Simulation summary

formula, system, theory, remark, "relative energy of substitutional Cu, referenced to the most stable Cu state there [eV]", substitutional copper–aluminum vacancy pair energy relative to the most stable copper state there [eV], "relative energy of the Cu interstitial or interstitialcy, referenced to the most stable Cu state there [eV]"
Cu diffusion along the coincidence interface of Al(111) with Ti-terminated TiN(111), "matched at 13:12 surface cells, rotated by 16.1°, TiN strained by -1.7% and -1.7%", PBEsol, the same calculation in r2SCAN missed its lab check; an idealized interface, 0.00, 0.58, 0.54